Calculated properties

Formula, Case, Method, Remark, Result
H-terminated Si(110) except at the reaction site, "reaction Cl* + H* → HCl(g) (recombinative desorption) at two bonded surface atoms (Si-Cl and Ge-H), 1.25 nm² cell", RPBE//r²SCAN+rVV10, r2SCAN+rVV10 missed its lab check on barriers, "ΔE‡ 2.16 eV; reverse activation energy from the adsorbed products 0.10 eV; overall activation energy, largest rise from any state to a later one, with desorption included 2.16 eV"
"methylated amorphous SiO2 (a model of SiOCH), with 2.8 Si-CH3 and 1.4 OH per nm²", "reaction O-H* + Ta(NtBu)(NMe2)3 → O-Ta(NHtBu)(NMe2)3* (Ta(NtBu)(NMe2)3 = (tert-butylimido)tris(dimethylamido)tantalum), 1.45 nm² cell", ωB97M-V//r²SCAN+rVV10, r2SCAN+rVV10 missed its lab check on barriers; one patch of a glass that a learned potential made; the slab may have a lower form, activation barrier relative to the adsorbed state 0.49 eV; ΔE‡ relative to the separated reactants -0.75 eV
"H-terminated Si(100)-(2×1), one H per surface dimer atom", "reaction Si-H* + MoOCl4 → Si-(MoOCl4·H)*, 1.18 nm² cell", r²SCAN+rVV10, this method missed its lab check on barriers; an electron probably moves on adsorption, activation barrier relative to the adsorbed state 0.68 eV
amorphous Si3N4 with 4.3 F and 4.3 NH per nm², "reaction RuO4 → RuO3* + O* (with further changes of bonds, opening one of the surface's Si-N bonds), 1.16 nm² cell", optB88-vdW//r²SCAN+rVV10, r2SCAN+rVV10 missed its lab check on barriers; a higher saddle may lie on the way; an unconfirmed saddle; its edge-sharing tetrahedra may be unusually reactive; one patch of a glass that a learned potential made; the slab has a lower form, activation barrier relative to the adsorbed state 0.99 eV; ΔE‡ relative to the separated reactants 0.37 eV